DFT results

- rhombohedral BiNaS2(11-20) (No. 166), t_film = 12.2 Å: revPBE+D3(BJ) (remark: doubtful: it includes the strain energy of another functional's geometry) E_surf 0.79 J m⁻²
- alpha-quartz BeF2 (P3121), (0001) surface, 10.6 Å film: PBE E_surf 0.77 J m⁻²
- CdO (Fm-3m), (001) surface, 11.9 Å film: SevenNet-l3i5 (machine-learned potential) E_surf 0.52 J m⁻²; vs observed: CdO (Fm-3m): mean surface energy = 0.5 J/m² (rough surface enthalpy from heat of dissolution of powder, heat of solution calorimetry)
- layered perovskite VSr2O4(001), t_film = 6.3 Å: PET-OMat-S (machine-learned potential) E_surf 0.59 J m⁻²
- orthorhombic W2C(010), t_film = 6.0 Å: RPBE (remark: doubtful: it includes the strain energy of another functional's geometry) E_surf 3.16 J m⁻²
- trigonal TiHf2C3(10-10) (No. 164), t_film = 8.3 Å: PBEsol E_surf 4.18 J m⁻²
- orthorhombic NiPdGe2(010) (No. 31), t_film = 11.2 Å: PBE E_surf 1.37 J m⁻²
- rhombohedral Ca2N(11-20) (No. 166), t_film = 8.9 Å: r2SCAN E_surf 0.94 J m⁻²
- orthorhombic NaK4Cl5(010) (No. 71), t_film = 6.2 Å: LDA (remark: doubtful: it includes the strain energy of another functional's geometry) E_surf 0.21 J m⁻²
- rhombohedral IrMo(10-10) (No. 166), t_film = 5.5 Å: PBEsol E_surf 3.06 J m⁻²
- AlB2-type HfB2(11-20), t_film = 9.4 Å: PBEsol E_surf 4.03 J m⁻²
- chalcopyrite AlCuSe2(110), t_film = 7.9 Å: PET-OMat-S (machine-learned potential) E_surf 0.36 J m⁻²
- orthorhombic MoW4(010) (No. 69), t_film = 6.8 Å: EAM (force field) E_surf 2.49 J m⁻²
- rhombohedral InBP2(11-20) (No. 160), t_film = 7.2 Å: PBEsol (remark: doubtful: it includes the strain energy of another functional's geometry) E_surf 0.20 J m⁻²
- PbSbAsO6 (P312), (11-20) surface, 7.7 Å film: PBEsol E_surf 0.93 J m⁻²
- face-centered cubic Ba(111), t_film = 7.1 Å: PET-OMat-S (machine-learned potential) E_surf 0.19 J m⁻²